Q: What does PET-OMat-S (machine-learned potential) give for VMn (space group Pm-3m)?
A: The bulk modulus B0 is 222 GPa.

Task: estimate the LAK result for GaAgY2 (space group P4/mmm, #123) (at 3 GPa).
Answer: calculated Eg 0.00 eV